Calculated properties

Q: What does HSE give for Zr₃CoPtNiAl₃ (#143)?
A: The D(E) averaged from about 0.4 eV below to about 0.4 eV above E_F is 0.300 states/eV per atom.

Q: What does DFT-LDA give for an Al atom occupying a S lattice site (3-fold site) in Sb₂AsS₂ (#12) (doped with 12.5% aluminum)?
A: The D(E) averaged from about 0.4 eV below to about 0.4 eV above E_F is 0.241 states/eV per atom.

Q: What does GGA-PBEsol give for Mg₄Zr₄Pd₃Pt₅ (#8)?
A: The D(E) averaged from about 0.4 eV below to about 0.4 eV above E_F is 0.573 states/eV per atom and the mixing enthalpy with respect to P63/mmc MgZrPd₂ and P63/mmc MgZrPt₂ is -14.41 meV per atom.

Task: estimate the HSEsol result for a Ge atom occupying an In lattice site (next to 3 S and 3 Se) in In₄Se₃S₂ (#12) (on 1 of 12 sublattice sites).
Answer: D(E) averaged from about 0.4 eV below to about 0.4 eV above E_F 0.180 states/eV per atom

Task: estimate the GGA-PBEsol result for a neutral O-site vacancy in fluorite americium dioxide (24-atom supercell) (remark: doubtful).
Answer: D(E) averaged from about 0.4 eV below to about 0.4 eV above E_F 0.978 states/eV per atom and spin polarization near E_F 100 %

Q: What does r²SCAN give for Hf₂TiSnZn₂N₂ (#38)?
A: The D(E) averaged from about 0.4 eV below to about 0.4 eV above E_F is 0.501 states/eV per atom.

Task: estimate the HSE result for La₆Te₃SeS₂ (#12).
Answer: D(E) averaged from about 0.4 eV below to about 0.4 eV above E_F 0.348 states/eV per atom

Task: estimate the HSEsol result for a neutral Rh-site vacancy in RuRh₃ (#221) (32-atom supercell).
Answer: D(E) averaged from about 0.4 eV below to about 0.4 eV above E_F 0.938 states/eV per atom

Q: What does rVV10 give for Br substituting for Se in 2H-NbSe2 (P63/mmc) (1 in 16)?
A: The D(E) averaged from about 0.4 eV below to about 0.4 eV above E_F is 0.660 states/eV per atom.

Q: What does optB88-vdW give for a neutral Ta-site vacancy in Hf₂TaSe₄Te₂ (#156) (36-atom supercell)?
A: The D(E) averaged from about 0.4 eV below to about 0.4 eV above E_F is 0.274 states/eV per atom.

Task: estimate the r²SCAN result for Hf₂CoCu₃Al₂ (#156).
Answer: D(E) averaged from about 0.4 eV below to about 0.4 eV above E_F 0.470 states/eV per atom

Q: What does r²SCAN+rVV10 give for V5P3N (P63/mcm)?
A: The D(E) averaged from about 0.4 eV below to about 0.4 eV above E_F is 0.777 states/eV per atom.